{"formula": "gaseous TiHCl3", "xc": "PBE0-D3(BJ)", "Ti-H bond distance, center to ligand [Å]": 1.659, "Ti-Cl bond distance, center to ligand [Å]": 2.163, "q_IAO of the central Ti [e]": 1.16, "atoms-in-molecules (AIM) charge of the central Ti atom [e]": 1.99}
{"formula": "a-Al₂O₃ with a surface OH coverage of 7.2 per nm²", "case": "reaction Hf(MeCp)2Me(OMe) → Hf(MeCp)2(OMe)* + Me* (Hf(MeCp)2Me(OMe) = methoxo(methyl)bis(methylcyclopentadienyl)hafnium), lateral cell area: 2.22 nm²", "xc": "r2SCAN+rVV10", "remark": "this method missed its lab check on barriers; one patch of a glass that a learned potential made; the slab has a lower form", "transition-state energy relative to the separated reactants [eV]": -0.35}
{"formula": "polar orthorhombic (Pca21) HfO2", "case": "(111) film at +2% biaxial strain, uniform polarization reversal with the polar and spacer layers swapping roles", "xc": "r2SCAN+rVV10", "remark": "not checked against measurements", "polarization reversal barrier [meV per formula unit]": 65.1, "spontaneous polarization Ps (half the switched charge along c) [μC/cm²]": 48.6, "spontaneous polarization in the film thickness direction [μC/cm²]": 27.7}
{"formula": "AlEt3 adsorbed on Si0.5Ge0.5(100)-(2×1), with one H on each dimer atom", "case": "coverage 0.82 per nm², intact", "xc": "rev-vdW-DF2//r2SCAN+rVV10", "remark": "not checked against measurements; one random arrangement of the alloy; counts from the monomer, though the vapour can be largely dimers; at best metastable, as a reacted form is lower in r2SCAN+rVV10", "energy of adsorption, negative when adsorption is favorable [eV]": -0.69}